Task: estimate the DD-RSH-CAM result for interstitial B in Zn4SeS3 in P-43m (an ordered alloy).
Answer: minimum B–S interatomic distance in charge state +3 1.83 Å, minimum B–S interatomic distance in charge state +1 1.65 Å, minimum B–S interatomic distance in charge state 0 1.72 Å and minimum B–S interatomic distance in charge state -1 1.80 Å